Calculated properties

Calculations on an F atom (in F5Mo; bonded to Mo, and to Hf of the surface) of reacted MoF6 (split into F5Mo (on Hf and O) and F (on Hf)) on fluorinated (001)-oriented m-HfO$_{2}$ slab with 7.6 bridge-bonded F atoms per nm² (0.95 nm⁻² coverage) with r2SCAN+rVV10 (remark: one of several forms of this termination; the surface is metastable, as it has a lower form; other products may be lower) yield a r(F-Mo) of 1.98 angstrom, a F–Hf bond length to the surface of 2.18 angstrom and a height z (z = 0 at the top heavy atom of the adsorbate-free surface) of 0.9 angstrom.